1. half-Heusler HfIrSb (110) surface (F-43m, no. 216), terminated by HfIrSb over HfIrSb: DFT (r2SCAN) filled surface-state level above Ev 0.24 eV, bulk CBM minus lowest unoccupied surface-state energy 0.91 eV, isotropic surface stress f (tensile positive) 1.8 N/m
2. monoclinic SiP2O7 (P21/c), (001) surface, ending in O over P: DFT (r2SCAN) filled surface-state level above Ev 1.72 eV, isotropic surface stress f (tensile positive) 2.0 N/m